Calculated properties

PBEsol predicts that a neutral titanium vacancy (VTi) in a sheet of SnTiO3 (30-atom host supercell) has an EA of 5.2 eV.
TASK predicts that ilmenite-type MgGeO3(10-11) (R-3) (slab thickness = 16.4 Å) has an EA of 1.5 eV.
HSE06+D3(BJ) gives a sheet of HfVSnS6 (Cm) (2 layers) (remark: doubtful) an EA of 5.9 eV.
HISS gives CsPSSe2(1 1 0) (Immm) (slab thickness = 5.7 Å) an EA of 2.8 eV.